Compound  Symmetry  System  Method  Result
SrCd4O5  I4/m  -  DFT-HSE06  theoretical band gap Eg 1.6 eV
chalcopyrite CuAlSe2  No. 122  -  ensemble Monte Carlo (on r2SCAN's valleys corrected by HSE06)  mean electron velocity over the first 50 nm of travel (E = 100 kV/cm) 3.28 10⁷ cm/s; electron drift velocity at 100 kV/cm 1.10 10⁷ cm/s
MnP-type PdGe  No. 62  -  r2SCAN+rVV10  G 55 GPa; elastic modulus (E) 146 GPa
CrGa2  No. 123  -  DFT-r2SCAN  G 53 GPa; elastic modulus (E) 128 GPa
Sc4Ti3O12  No. 2  -  Boltzmann equation in the hybrid HSE06  off-diagonal share of the lattice thermal conductivity at 300 K in an HSE06 BTE calculation 38.35 %; κ_lat anisotropy (most conductive over least conductive direction) at T = 300 K in HSE06 1.34; HSE06 lattice thermal conductivity along the least conductive direction at 300 K 2.74 W m⁻¹ K⁻¹; mean phonon Γ/ω (HSE06, 300 K) 4.0 %; HSE06-BTE ⟨κl⟩ at 300 K 3.15 W m⁻¹ K⁻¹
(114)-oriented La3ZrPd12 surface  No. 123  -  DFT-r2SCAN  work function 3.8 eV
ScHf  No. 51  -  DFT-r2SCAN  D_calc 8.01 g cm⁻³; cohesive energy 5.15 eV per atom; electronic DOS g(EF) 1.281 per eV per atom
CaIn  Pm-3m  -  r2SCAN+rVV10  formation energy -0.6 eV per atom
Cd3Te2Se  Imm2  start: r²SCAN, carriers: holes  G0W0@r2SCAN, with spin-orbit coupling where it matters, averaged at 300 K, over all directions  G₀W₀ mean hole effective mass mh* 0.452 m_0
Zr3Cd2O  No. 213  -  DFT-r2SCAN  theoretical band gap Eg 0.0 eV
(210)-oriented Pb3Sn surface  No. 115  -  DFT-r2SCAN  surface energy γ 0.4 J/m²
Cu2CdSiSe2S2  No. 5  -  DD-r2SCANH with spin-orbit coupling  difference between the lowest direct and fundamental band gaps (E_dir − Eg) in DD-r2SCANH 0.00 eV